First-principles data

At the DFT-r2SCAN level, the (112) surface plane of intermetallic La8NiRh5 (space group I-4, No. 82) (NSP calculation) shows a surface energy γ of 0.90 J m-2. According to perturbation theory (r2SCAN), ordered ZnSb0.5As0.5 (space group P212121, No. 19) (temperature: 600, bands: hse06, carriers: electrons, doping: 19) has a high-frequency dielectric constant used as input to AMSET of 20.0.